First-principles data

crystal; space group; method; K0 [GPa]
TiRh7; No. 225; SevenNet-l3i5 (machine-learned potential); 251
NaScS2; No. 164; DFT (LDA); 63
SrPbO3 (strontium plumbate); No. 12; SevenNet-l3i5+D3(BJ) (machine-learned potential); 90
BaZnAl3; No. 119; DFT-HSE06; 52
Hf4GeSi; No. 97; PET-MAD-S 1.6 (machine-learned potential); 120
Zr2AuC; No. 194; PET-OMAD-S (machine-learned potential); 136
BaCaAu2Bi2; No. 164; PET-MAD-S 1.6 (machine-learned potential); 47
K2NaLiS2; No. 115; PET-OMat-S (machine-learned potential); 25